Calculated properties

Formula	Space group	Method	Remark	Formation energy referenced to the Fm-3m phases of SnTe and CaTe [meV/atom]
cubic CaSn3Te4	Pm-3m	DFT (LDA)	doubtful	15.16